| formula | space group | case | theory | remark | result |
|---|---|---|---|---|---|
| ordered AgAl0.25Ga0.75Se2 | C2, no. 5 | - | OFR2 | - | hole effective mass m_h* harmonically averaged over directions 0.250 m_e |
| W7Ta2 | P-3m1, no. 164 | - | PET-OMat-S (machine-learned potential) | - | volume 16.5 Å^3/atom |
| ordered Ga0.2In0.6Al0.2N | R3m, no. 160 | -1.5% uniaxial strain parallel to [11-20] | HISS | - | calculated direct gap E_g,dir 1.812 eV |
| BiSc3S2 | Immm, no. 71 | - | TASK | - | DOS near E_F (about ±0.2 eV) 0.483 states/eV per atom |
| Hg3Pb4S6Se | R3m, no. 160 | - | PET-OMat-S (machine-learned potential) | - | E_f -0.26 eV atom⁻¹ |
| InCs2Cl5 | P4/mmm, no. 123 | - | SevenNet-l3i5 (machine-learned potential) | - | elastic tensor component C44 3.12 GPa; ν_H 0.294; polycrystalline longitudinal sound velocity 2.190 km s⁻¹; v_t (polycrystal) 1.183 km s⁻¹; Debye characteristic temperature from elastic data 116.5 K |
| Ag2InSeS2 | Cc | +2% biaxial strain in the (001) plane | r²SCAN | - | d_max from Ag to its first coordination shell 2.631 Å; out-of-plane strain normal to (001) -2.188 % |
| C14H18Au2Cl4N2 | C2/m, no. 12 | biaxially strained by -0.75% in the (001) plane | rVV10 | doubtful | m_e* 1.30 m_e |
| Al3B4N6As | R3m, no. 160 | - | TPSS | - | DOS near E_F (about ±0.4 eV) 0.061 states/eV per atom |
| NiCo2HfSi5 | P3m1, no. 156 | +0.8% uniaxial strain parallel to [0001] | GGA-PBEsol | - | volume 13.8 Å^3/atom |
| Ga2ZnMgBa | F222, no. 22 | - | MACE-MPA-0 (machine-learned potential) | - | volume 24.5 Å^3/atom |
| Rh2CrTe4 | C2/m, no. 12 | biaxially strained by -3% in the (100) plane | BEEF-vdW | - | DOS near E_F (about ±0.2 eV) 0.650 states/eV per atom; spin polarization ratio near the Fermi energy -5.00 %; largest single-site spin moment (m_max) 2.628 μ_B |